Calculated properties

[r²SCAN+rVV10] low-cristobalite SiO2(101) carrying 4.9 single (Q³) SiOH groups per 100 Å², reaction O-Hf(C5H5)(NMe2)2* + O → O-HfO(C5H5)(NMe2)* + NMe2 (ligand's substitution by a radical; following O-H* + HfCp(NMe2)3 → O-Hf(C5H5)(NMe2)2* + HNMe2; the grafted Hf is bonded to one O of the surface), simulation cell of area 1.63 nm²: change in the cell's outward dipole (after the step, with any gaseous product gone, from the surface before the step) = 0.49 e Å